Calculated properties

[r2SCAN+rVV10//rev-vdW-DF2] step in which adsorbed Mo(CH2CHCH2) and adsorbed O react to give adsorbed Mo(CH2CHCH) and adsorbed OH on Mo(110) (remark: the same calculation in rev-vdW-DF2 missed its lab check): activation energy Ea (reference: reactants adsorbed separately) = 1.30 eV
[optB88-vdW//rev-vdW-DF2] reaction Ru(dmpd)* + O* → Ru(CH3C(CH)CHC(CH2)CH3)* + OH* on Ru(10-15), dmpd: 2,4-dimethylpentadienyl (remark: the same calculation in rev-vdW-DF2 missed its lab check): activation energy Ea (reference: reactants adsorbed separately) = 1.82 eV